Simulation summary

At the a photodiode's simulation (drift-diffusion, with HSE06's gap and AMSET on r2SCAN's bands) level, BiGa₇Al₂₄N₃₂ (bismuth gallium aluminum nitride) (space group Cm, no. 8) (wavelength: 405, thickness: 1000, diameter: 30, bias: 2, gap: HSE06, bands: semilocal) shows a photodiode bandwidth of 2.05 GHz, a quantum efficiency at 405 nm of 100 %, a bandwidth-efficiency product of 2.04 GHz and a saturation current density of 264.5 A/cm².
According to a photodiode's simulation (drift-diffusion, with r2SCANh's gap and AMSET on r2SCAN's bands), PbMg₇Zn₂₄O₃₂ (lead magnesium zinc oxide) (space group P1, no. 1) (wavelength: 470, thickness: 1000, diameter: 30, bias: 2, gap: own, bands: semilocal) has a photodiode bandwidth of 5.27 GHz, a quantum efficiency at 470 nm of 98 %, a bandwidth-efficiency product of 5.16 GHz and a saturation current density of 244.4 A/cm².
At the a photodiode's simulation (drift-diffusion, with HSE06's gap and AMSET on r2SCAN's bands) level, Cd3ZnSe4 (space group P-43m) (wavelength: 450, thickness: 1000, diameter: 30, bias: 2, gap: HSE06, bands: semilocal) shows a photodiode bandwidth of 26.90 GHz, a quantum efficiency at 450 nm of 100 %, a bandwidth-efficiency product of 26.90 GHz and a saturation current density of 2232.3 A/cm².